First-principles data

(100)-oriented N₅Sc₄Y surface (I4/m), 10.8 Å slab / LDA (remark: doubtful: it includes the strain energy of another functional's geometry) / surface energy per unit area: 1.89 J m-2
GeO₄Sr₂ (P2₁/c), Bi-for-Sr substitution (8-fold site), 1 out of 8 / HSE06 / energy of substitution: 6.33 eV
PtSTe (C2/m), neutral S-on-Pt antisite, 36-atom cell / HSE12 / near-Fermi-level density of states (DOS, window half-width ≈ 0.4 eV): 0.135 states/eV per atom
InPS2Se2 (P1), Si substituting for In, 1 in 6 / PET-OMAD-S (machine-learned potential) / energy of substitution: 0.39 eV
AuCsF₄ (C2/m), Co-for-Au substitution (site 2 of 2), 1 out of 4 / HSE06 (remark: doubtful: the run may have ended in a false, metastable or unconverged electronic or spin state) / computed widest DOS gap near the Fermi level E_F: 3.550 eV / computed occupied-unoccupied gap: 3.550 eV / net magnetic moment of the simulation cell (spin only): 2 Bohr magnetons / largest local spin magnetic moment μ_spin: 1.952 Bohr magnetons
Cl₆K₂Mn (Fm3̄m) / PBEsol / largest local spin magnetic moment μ_spin: 2.839 Bohr magnetons / magnetocrystalline anisotropy energy (positive for an easy axis): 0.000 meV atom⁻¹ / magnetocrystalline anisotropy energy density (positive for an easy axis): 0.000 MJ/m³ / orbital moment of the most magnetic element: 0.000 Bohr magnetons
S₄VW (P3̄m1), Se-for-S substitution (site 1 of 4), 1 out of 24 / rVV10 / unit-cell edge length a: 3.218 Å / lattice parameter c: 24.60 Å / average distance from the dopant site to its 3 nearest neighbors: 2.522 Å / per-atom volume change ΔV/V_0: 0.773 %
SiTa₂ (I4/mcm), W-for-Si substitution, 1 out of 8 / HSE03 / near-Fermi-level density of states (DOS, window half-width ≈ 0.4 eV): 0.549 states/eV per atom
L12 Pt3In (Pm-3m), Ga substituting for Pt, 1 in 24 / HSE06 / near-Fermi-level density of states (DOS, window half-width ≈ 0.4 eV): 0.427 states/eV per atom
(101̄1)-oriented Al₄Pt₂Rh surface (R3̄m), 10.8 Å slab / r²SCAN / vacuum work function: 4.03 eV
(110)-oriented Ag₃CuLa₄ surface (P4/mmm), 5.2 Å slab / PBEsol / surface energy per unit area: 0.86 J m-2
ordered Mg₀.₅Zn₁.₅Ga (Immm), Sn-for-Mg substitution, 1 out of 6 / r²SCAN+rVV10 (remark: doubtful: it includes the strain energy of another functional's geometry) / energy of substitution: 1.31 eV
Ru4CoNi3 (Imm2) / r²SCAN / volume per atom: 12.2 A^3/atom
Ag4Sn (I4/m) / rev-vdW-DF2 (remark: doubtful: it includes the strain energy of another functional's geometry) / formation energy: -0.02 eV atom⁻¹
CsKO (C2/m), (001) surface, 13.5 Å film / HSE06 / conduction band minimum below the vacuum level: 1.01 eV
(101)-oriented CaS₂Sn surface (P4/nmm), 7.6 Å slab / HSE06 / computed smallest direct gap: 2.222 eV